First-principles data

Within r2SCAN, Ca2In [Pnma] is found to have a compression modulus of 30 GPa.
Within r2SCAN, ZnCoGe [Cmce] is found to have a compression modulus of 104 GPa.
MnNaO$_{2}$ [I4$_{1}$/amd] was studied in r2SCAN+U, where its compression modulus equals 120 GPa.
Within r2SCAN+rVV10, Ra$_{5}$SrO$_{11}$ [P4/mmm] is found to have a compression modulus of 78 GPa.
Sc$_{3}$CNF$_{2}$ [P2$_{1}$/m] was studied in r2SCAN+rVV10, where its compression modulus equals 78 GPa.
Within r2SCAN, Al$_{4}$NiEu [Cmcm] is found to have a compression modulus of 83 GPa.
Within r2SCAN, MnEuSi [P6$_{3}$/mmc] is found to have a compression modulus of 51 GPa.
Within r2SCAN, Li2GeTeO6 [P-31c] is found to have a compression modulus of 90 GPa.
Within PBE, Ge2 Ni3 Pr1 [P6/mmm, #191] is found to have a compression modulus of 124 GPa.
Within r2SCAN, PtNiTa [I4mm] is found to have a compression modulus of 252 GPa.
HgMgTe$_{2}$ [Pmc2$_{1}$] was studied in r2SCAN+rVV10, where its compression modulus equals 40 GPa.
Al$_{2}$Si$_{2}$O$_{7}$ [C2/m] was studied in r2SCAN, where its compression modulus equals 195 GPa.
Na$_{4}$Rb$_{2}$O$_{3}$ [P$\bar{3}$m1] was studied in r2SCAN+rVV10, where its compression modulus equals 22 GPa.
Within r2SCAN+U, WCrO$_{3}$F$_{3}$ [P1] is found to have a compression modulus of 32 GPa.
Within r2SCAN, Au$_{2}$Ni$_{3}$Hf [Pmn2$_{1}$] is found to have a compression modulus of 194 GPa.
Within r2SCAN+rVV10, ErHTe [P$\bar{6}$m2] is found to have a compression modulus of 80 GPa.
Within r2SCAN, CoY [Pm$\bar{3}$m] is found to have a compression modulus of 73 GPa.
TiAl3-type Pd$_{3}$Ta was studied in PBE, where its compression modulus equals 211 GPa.
Within r2SCAN+rVV10, CsKCl$_{2}$O$_{8}$ [R$\bar{3}$m] is found to have a compression modulus of 21 GPa.
YbGa2 [P63/mmc] was studied in r2SCAN, where its compression modulus equals 65 GPa.
Within r2SCAN, YbNiC2 [Amm2] is found to have a compression modulus of 141 GPa.
Within r2SCAN+rVV10, ZnCd$_{2}$MgPo$_{4}$ [I$\bar{4}$2m] is found to have a compression modulus of 38 GPa.
V$_{3}$Ti$_{3}$Si$_{2}$B [P$\bar{6}$2m] was studied in r2SCAN, where its compression modulus equals 163 GPa.
Within PBE, ZrGa4 [I4/mmm] (no spin) is found to have a compression modulus of 85 GPa.